Simulation summary

HNMe2 adsorbed on amorphous SiO2 with 4.1 OH per nm², coverage 0.69 per nm², intact by HSE06-D3//r2SCAN+rVV10 (remark: the same calculation in r2SCAN+rVV10 missed its lab check; one small patch, and a learned potential made the glass; the surface is metastable, as it has a lower form; at best metastable, as a reacted form is lower in r2SCAN+rVV10) -> adsorbate binding energy Eb (more negative = stronger binding) -0.99 eV
HfCp(NMe2)3 adsorbed on chlorinated monoclinic HfO2(-111), with 2.3 terminal Cl and 6.9 bridging Cl per nm², undissociated, 0.76 molecules/nm² by ωB97M-V//r2SCAN+rVV10 (remark: not checked against measurements) -> adsorbate binding energy Eb (more negative = stronger binding) -0.87 eV